We ran hybrid DFT (HSE06) on zinc-blende AlAs in F-43m, #216 and found that its calculated E_g is 2.2 eV. Measurements on AlAs (F-43m) find a band gap of 2.15 eV (300 K).